compound & symmetry & system & functional & remark & result \\
\hline
tetragonal HfTiO4 & I-4m2 & (1 0 0)-oriented surface, film thickness 7.8 Å & PBE+U & - & electron affinity 3.51 eV \\
orthorhombic WMoN2 & Pmm2 & Cr(Mo) center, 1/8 substitution & DFT-PBEsol & - & energy of substitution -0.49 eV \\
trigonal NbWAl10 & P312 & Si(Al) center (site 2 of 5), 1/30 substitution & DFT-PBE & - & lattice parameter a 4.938 Å; c-axis lattice parameter 8.982 Å; avg. dopant–NN distance (12 neighbors) 2.800 Å; relative change in mean atomic volume -0.538 % \\
InSe & - & Sn(In) center in a sheet, 1/16 substitution & DFT-r2SCAN & - & lattice parameter a 4.084 Å; b 11.12 Å; thickness between the outermost atoms 3.589 Å; avg. dopant–NN distance (4 neighbors) 2.793 Å; areal strain based on area per atom 0.508 % \\
monoclinic Al4PAs2Sb & Pm & Te(Sb) center, 1/4 substitution & DFT-PBEsol & - & lattice parameter a 6.633 Å; b 4.053 Å; c-axis lattice parameter 7.059 Å; avg. dopant–NN distance (4 neighbors) 2.703 Å; relative change in mean atomic volume 0.128 % \\
MgZnO2 & P-4m2 & neutral Zn vacancy, 32-atom cell, from the pure elements & DFT-PBE & doubtful: it includes the strain energy of another functional's geometry & energy of formation 6.05 eV \\
LiF & Fm-3m & Ag substituting for Li, 1 in 16 & revPBE+D3(BJ) & doubtful: it includes the strain energy of another functional's geometry & energy of substitution 5.90 eV \\
monoclinic ScInN2 & C2/m & (1 0 0)-oriented surface, film thickness 6.8 Å & DFT (LDA) & - & mean nearest-neighbour distance 2.202 Å; vertical distance between the film's topmost and bottommost nuclei 4.548 Å; minimum atomic pair distance r_min 2.108 Å \\
tetragonal ScN & I4/mmm & C(N) center, biaxial ε∥ = -3% on (001), doping level 1/16 & DFT-PBE & - & energy of substitution 3.93 eV \\
Ge7Si & C2/m & neutral Ge vacancy (site 4 of 5), 32-atom cell, Ge-rich & PET-MAD-S 1.6 (machine-learned potential) & - & energy of formation 2.79 eV \\
orthorhombic Lu3Pt2NiBi3 & Imm2 & (0 1 0)-oriented surface, film thickness 13.7 Å & DFT-PBEsol & - & surface energy γ 1.21 J/m² \\
orthorhombic InNa3O2 & Pmmm & V(Na)⁰ center (12-fold site), 24-atom host supercell, chemical potentials taken from the elemental phases & DFT-r2SCAN & - & energy of formation 1.74 eV \\
NiAs-type ZrTe & P63/mmc & I(Te) center, 1/18 substitution & DFT-PBE & - & energy of substitution 1.19 eV \\
Se & Pbam & - & rev-vdW-DF2 & - & density of states N(E) averaged over approximately EF ± 0.4 eV 0.506 states/eV per atom \\
monoclinic Ru2Ir & C2/m & (0 0 1)-oriented surface, film thickness 12.5 Å & vdW-DF-cx & - & density of states N(E) averaged over approximately EF ± 0.2 eV 1.075 states/eV per atom \\
Ti2NCl & P-6m2 & (11-20) surface, 4.5 Å film & PET-OMAD-S (machine-learned potential) & - & surface energy γ 1.29 J/m² \\